DFT-r2SCAN run on ZrW2O8 (space group No. 31) finished: mean on site force constant (Zr) = 337 N/m, mean on site force constant (W) = 1035 N/m, mean on site force constant (O) = 281 N/m
DFT-r2SCAN run on Zr2Fe (space group No. 140), Zr 3d level, reference: zirconium, in space group 194 finished: binding energy from the Fermi level = 178.40 eV, binding energy shift = -0.40 eV, initial state part of the shift = -0.40 eV, screening part of the shift = 0.00 eV